[r2SCAN meta-GGA] Ga2Zn2Mg (I4/mmm): optical dielectric constant (real part, 633 nm) = -5.1, optical dielectric constant (imaginary part, 633 nm) = 39
[r2SCAN+rVV10] Y5GeBi4 (I4/m): magnitude of CQ(Bi) = 53.4 MHz, Bi NQR frequency ν_NQR (highest line) = 8.89 MHz